First-principles data

formula	space group	method	E$_{form}$ [eV/atom]
Pb2AuI7	P-1	PET-OMAD-S (machine-learned potential)	-0.55